First-principles data

1. CaAg (Pm-3m), neutral Ca vacancy, Ca-rich: DFT (r2SCAN) formation energy 1.71 eV
2. GeO₃Sr (No. 2), neutral O vacancy, O-rich limit: DFT (r2SCAN) formation energy 3.51 eV
3. Rh₇Sb₆Tb₄ (No. 229), neutral Sb vacancy, Sb-rich limit: r2SCAN+rVV10 formation energy 2.25 eV
4. Nb₃O₁₂Ta₂ (No. 60), neutral O vacancy, O-rich limit: DFT (r2SCAN) formation energy 6.03 eV
5. MgZnNiMnTi4O12 (P1), neutral Ti vacancy, Ti-rich: r2SCAN+U formation energy 9.64 eV
6. CoHf2N2 (I4/mmm), neutral N vacancy, N-rich: DFT (r2SCAN) formation energy 3.52 eV
7. Na₂O₆SiTe (No. 146), neutral O vacancy, O-rich limit: hybrid DFT (HSE06) formation energy 2.63 eV
8. HfIrV (No. 74), neutral vanadium vacancy, V-rich limit: DFT (r2SCAN) formation energy 2.32 eV
9. Al2WO6 (P-31m), neutral Al vacancy, Al-rich: r2SCAN+U formation energy 11.47 eV
10. AgInTe2 (I-42d), neutral Ag vacancy, Ag-rich: r2SCAN+rVV10 formation energy 0.43 eV
11. Mg₃Te₄Zn (No. 121), neutral Zn vacancy, Zn-rich limit: DFT (r2SCAN) formation energy 3.40 eV
12. AlN₃Sc₄ (No. 194), neutral N vacancy, N-rich limit: DFT (r2SCAN) formation energy 4.66 eV
13. Ga₂LaPt₃ (No. 191), neutral Ga vacancy, Ga-rich limit: DFT (r2SCAN) formation energy 1.32 eV
14. chalcopyrite As₂GeZn, neutral Zn vacancy, Zn-rich limit: r2SCAN+rVV10 formation energy 2.06 eV
15. Gd2Zr2N3 (C2/m), neutral N vacancy, N-rich: DFT (r2SCAN) formation energy 4.38 eV
16. InIrO₄ (No. 14), neutral O vacancy, O-rich limit: DFT (r2SCAN) formation energy 2.75 eV